With r2SCAN meta-GGA, we obtain for gallium-site yttrium (YGa) in monoclinic InGaZnO4 (IGZO) in P2/m (net charge 0, row-wise ordering of Ga and Zn atoms) (remark: such values missed their lab check, which had only other elements) an initial-state Ga 2p core-level shift ΔEB with respect to the perfect crystal for the atom at 3.2 Å from the defect centre of -0.05 eV, an initial-state Zn 2p core-level binding-energy shift relative to the perfect crystal, averaged over 2 atoms 3.2 Å from the defect center of 0.02 eV, an initial-state Zn 2p core-level binding-energy shift relative to the perfect crystal, averaged over 4 atoms 3.4 Å from the defect center of 0.03 eV, an initial-state Ga 2p core-level binding-energy shift relative to the perfect crystal, averaged over 2 atoms 3.4 Å from the defect center of -0.07 eV, an initial-state In 3d core-level shift ΔEB with respect to the perfect crystal for the atom at 3.7 Å from the defect centre of 0.00 eV and an initial-state Ga 2p core-level shift ΔEB with respect to the perfect crystal for the atom at 4.6 Å from the defect centre of -0.09 eV.
Calculations on phosphorus-site oxygen (OP) in zinc-blende gallium phosphide in F-43m (in the q = +1 charge state) with r2SCAN meta-GGA (remark: such values missed their lab check, which had only other elements) yield an initial-state Ga 2p core-level binding-energy shift relative to the perfect crystal, averaged over 3 atoms 2.0 Å from the defect center of 0.89 eV, an initial-state Ga 2p core-level shift ΔEB with respect to the perfect crystal for the atom at 3.1 Å from the defect centre of 1.10 eV, an initial-state P 2p core-level binding-energy shift relative to the perfect crystal, averaged over 3 atoms 3.5 Å from the defect center of 0.21 eV, an initial-state P 2p core-level binding-energy shift relative to the perfect crystal, averaged over 6 atoms 3.8 Å from the defect center of 0.32 eV and an initial-state P 2p core-level binding-energy shift relative to the perfect crystal, averaged over 3 atoms 4.2 Å from the defect center of 0.46 eV.
Calculations on the silicon-hydrogen pair (Si_Ga–H_i) in β-gallium oxide in C2/m (charge state 0, at the Ga site coordinated by 4 O at 1.84–1.87 Å) with r2SCAN meta-GGA (remark: such values missed their lab check, which had only other elements) yield an initial-state Ga 2p core-level shift ΔEB with respect to the perfect crystal for the atom at 2.1 Å from the defect centre of -0.16 eV, an initial-state Ga 2p core-level binding-energy shift relative to the perfect crystal, averaged over 2 atoms 2.9 Å from the defect center of 0.10 eV, an initial-state Ga 2p core-level shift ΔEB with respect to the perfect crystal for the atom at 3.2 Å from the defect centre of 0.13 eV, an initial-state Ga 2p core-level shift ΔEB with respect to the perfect crystal for the atom at 3.6 Å from the defect centre of 0.03 eV, an initial-state Ga 2p core-level shift ΔEB with respect to the perfect crystal for the atom at 3.7 Å from the defect centre of 0.00 eV and an initial-state Ga 2p core-level shift ΔEB with respect to the perfect crystal for the atom at 3.8 Å from the defect centre of 0.16 eV.
With r2SCAN meta-GGA, we obtain for platinum at an interstitial site (Pt_i) in α-gallium nitride (in the q = 0 charge state) (remark: such values missed their lab check, which had only other elements) an initial-state Ga 2p core-level shift ΔEB with respect to the perfect crystal for the atom at 2.2 Å from the defect centre of 0.91 eV, an initial-state Ga 2p core-level binding-energy shift relative to the perfect crystal, averaged over 2 atoms 2.5 Å from the defect center of -0.03 eV, an initial-state Ga 2p core-level binding-energy shift relative to the perfect crystal, averaged over 2 atoms 2.6 Å from the defect center of -0.14 eV, an initial-state Ga 2p core-level shift ΔEB with respect to the perfect crystal for the atom at 3.1 Å from the defect centre of -0.07 eV, an initial-state Ga 2p core-level shift ΔEB with respect to the perfect crystal for the atom at 3.7 Å from the defect centre of 0.21 eV and an initial-state Ga 2p core-level shift ΔEB with respect to the perfect crystal for the atom at 4.6 Å from the defect centre of 0.21 eV.